With GGA-PBE, we obtain for monoclinic W5Mo3 in P2, monoclinic a DOS near E_F (about ±0.2 eV) of 0.507 states/eV per atom.

With GFN1-xTB (tight binding), we obtain for a 2D form of NbSSe (uniaxial strain of +4.5% in the sheet plane, transverse to the shortest primitive vector) a DOS near E_F (about ±0.2 eV) of 1.514 states/eV per atom, a strain energy E_s of 7.126 meV per atom and an in-plane uniaxial stress (+ tensile, − compressive) of 1.616 N/m.

With r²SCAN, we obtain for D022 VNi3 in I4/mmm a DOS near E_F (about ±0.2 eV) of 0.613 states/eV per atom and a mean Fermi velocity ⟨v_F⟩ of 2.912 10⁵ m/s.

Calculations on trigonal HfTa2C2Si in P3m1, trigonal (+4.5% [0001]/[1-100] shear strain) with LAK yield a DOS near E_F (about ±0.2 eV) of 0.378 states/eV per atom.

With GGA-PBE, we obtain for CaHfPd4P4 in C2/m (+2% uniaxial strain along [010]) a DOS near E_F (about ±0.2 eV) of 0.329 states/eV per atom, a strain energy E_s of 2.527 meV per atom and a longitudinal stress in uniaxial tension (+) or compression (−) of 2.372 GPa.

With revPBE, we obtain for WMoFeB2 in Cmmm a DOS near E_F (about ±0.2 eV) of 0.491 states/eV per atom, a spin polarization P close to the Fermi level of -28.35 % and a largest local magnetic moment (spin contribution) of 1.663 μ_B.

Calculations on rhombohedral GaInN2 in R-3m, rhombohedral (using the ScInN2 cell parameters) with GGA-PBE (remark: doubtful) yield a DOS near E_F (about ±0.2 eV) of 0.042 states/eV per atom.

Calculations on tetragonal Zr2CrB2 in P4/mbm, tetragonal with r²SCAN (remark: not the ground state) yield a DOS near E_F (about ±0.2 eV) of 0.629 states/eV per atom, a spin polarization P close to the Fermi level of -65.73 % and a largest local magnetic moment (spin contribution) of 2.095 μ_B.

With WC, we obtain for monoclinic CSi7 in Cm, monoclinic (+1.5% equibiaxial strain in (001)) a DOS near E_F (about ±0.2 eV) of 0.075 states/eV per atom.

Calculations on trigonal ZrVN2 in P-3m1, trigonal (-1.5% equibiaxial strain in (0001)) with r²SCAN yield a DOS near E_F (about ±0.2 eV) of 0.640 states/eV per atom and a mean Fermi velocity ⟨v_F⟩ of 3.414 10⁵ m/s.

With GGA-PBE, we obtain for orthorhombic La2Au3Sb in Pmm2, orthorhombic (+0.5% equibiaxial strain in (001)) a DOS near E_F (about ±0.2 eV) of 0.537 states/eV per atom, a strain energy E_s of 0.348 meV per atom and a direction-averaged in-plane stress σ_ip (positive for tension) of 0.493 GPa.

Calculations on trigonal CuGe2TiO5 in P3m1, trigonal (using the CuGe2SnO5 cell parameters) with rev-vdW-DF2 yield a DOS near E_F (about ±0.2 eV) of 0.397 states/eV per atom.